Within OFR2, Ta5NbTe8 [Pm] is found to have a DOS near EF (about ±0.4 eV) of 0.418 states/eV per atom.

Within optB86b-vdW, the Sn(Mn) defect (5-fold site) in Mn4N3 [I4/mmm, no. 139] (1 in 20) is found to have a DOS near EF (about ±0.4 eV) of 0.538 states/eV per atom, a spin polarisation near the Fermi level of 34.19 %, a total spin moment per cell of 0.851 Bohr magnetons and a largest local spin magnetic moment μ_spin of 3.300 Bohr magnetons.

Within DFT-HSE06, the neutral Va(Zn) defect (site 2 of 3) in La2CuZn4Al3 [P-4m2, no. 115] (30-atom cell) is found to have a DOS near EF (about ±0.4 eV) of 0.433 states/eV per atom.

Within DFT-r2SCAN, the neutral H(i) defect in Ba3Au [Cmcm, no. 63] (24-atom cell) is found to have a DOS near EF (about ±0.4 eV) of 1.085 states/eV per atom.